DFT-r2SCAN predicts that GaCa3O in Pm-3m, cubic has a DOS within ~0.2 eV of E_F of 0.659 states/eV per atom. DFT-HSE06 predicts that Cd2Si in Fm-3m, cubic has a DOS within ~0.2 eV of E_F of 0.163 states/eV per atom, an average electron speed at the Fermi level of 9.367 10⁵ m/s, a Hill-averaged shear modulus G_H of 24.04 GPa, an E_VRH of 63.54 GPa, a c11 of 88.20 GPa and a c12 of 44.79 GPa. DFT-HSE06 predicts that NbVCN in I41md, tetragonal has a DOS within ~0.2 eV of E_F of 0.460 states/eV per atom. DFT-r2SCAN predicts that Mn3Si2Al in Cmmm, orthorhombic (cell parameters taken from Mn3Ga2Al) has a DOS within ~0.2 eV of E_F of 0.646 states/eV per atom, a spin polarization ratio near the Fermi energy of 14.79 % and a largest single-site spin moment (m_max) of 2.978 μB. DFT-r2SCAN gives Pb2Ge3 in R-3m, rhombohedral (cell parameters taken from Sn2Ge3) a DOS within ~0.2 eV of E_F of 0.166 states/eV per atom. DFT-HSE06 gives TiBaAs2 in P63/mmc, hexagonal (biaxially strained by +2.4% in the (0001) plane) a DOS within ~0.2 eV of E_F of 0.163 states/eV per atom and a mean in-plane stress σ_∥ (positive = tensile) of 2.357 GPa. DFT (LDA) predicts that AlPd2Sr in Pmmn, orthorhombic has a DOS within ~0.2 eV of E_F of 0.371 states/eV per atom. DFT-PBEsol predicts that Ni4CdSc in F-43m, cubic (+2% axial strain in the [001] direction) has a DOS within ~0.2 eV of E_F of 0.697 states/eV per atom, an E_strain of 2.724 meV per atom and a uniaxial stress σ (positive in tension) of 3.339 GPa. DFT-r2SCAN predicts that delafossite CoPtO2 has a DOS within ~0.2 eV of E_F of 0.128 states/eV per atom. DFT-HSE06 gives Zn2V2C in R-3m, rhombohedral a DOS within ~0.2 eV of E_F of 0.368 states/eV per atom, a Hill-averaged shear modulus G_H of 36.11 GPa, an E_VRH of 98.88 GPa, a c11 of 233.1 GPa, a c12 of 150.1 GPa and a c13 of 46.32 GPa. DFT-r2SCAN gives AlMnIr2 in P4/mmm, tetragonal a DOS within ~0.2 eV of E_F of 0.504 states/eV per atom, an average electron speed at the Fermi level of 3.855 10⁵ m/s, a spin polarization ratio near the Fermi energy of 78.96 % and a largest single-site spin moment (m_max) of 3.904 μB. DFT-r2SCAN predicts that Al4Pt2Ru in R-3m, rhombohedral (-2% axial strain in the [0001] direction) has a DOS within ~0.2 eV of E_F of 0.262 states/eV per atom, an E_strain of 4.891 meV per atom and a uniaxial stress σ (positive in tension) of -5.302 GPa. DFT (LDA) predicts that RhIrHfMg in F-43m, cubic has a DOS within ~0.2 eV of E_F of 0.221 states/eV per atom, an average electron speed at the Fermi level of 4.363 10⁵ m/s, a Hill-averaged shear modulus G_H of 79.38 GPa, an E_VRH of 210.5 GPa, a c11 of 276.0 GPa and a c12 of 164.6 GPa. DFT-PBEsol predicts that TiSc2O in P63/mmc, hexagonal has a DOS within ~0.2 eV of E_F of 0.850 states/eV per atom, a Hill-averaged shear modulus G_H of 68.39 GPa, an E_VRH of 170.8 GPa, a c11 of 215.7 GPa, a c12 of 71.03 GPa and a c13 of 53.35 GPa. DFT-r2SCAN predicts that GaCo3Sc2 in R-3m, rhombohedral (+1% [1-100] uniaxial strain, lateral dimensions fixed) has a DOS within ~0.2 eV of E_F of 1.136 states/eV per atom, an E_strain of 1.094 meV per atom and a uniaxial stress σ (positive in tension) of 2.456 GPa. vdW-DF3-opt1 gives Hf3SSe4Te in P3m1, trigonal a DOS within ~0.2 eV of E_F of 0.190 states/eV per atom.